DFT results

With r²SCAN, we obtain for Ca5RhAg4 [P4/mmm] an absorption cross section per unit volume of a small sphere in water from 400 to 700 nm of 46 μm²/μm³ and an absorption cross section per unit volume of a small sphere in water from 700 to 1350 nm of 5.3 μm²/μm³.
Calculations on AgIn4SbSe8 [R3m] with r²SCAN+rVV10 yield an absorption cross section per unit volume of a small sphere in water from 400 to 700 nm of 5.7 μm²/μm³ and an absorption cross section per unit volume of a small sphere in water from 700 to 1350 nm of 0.95 μm²/μm³.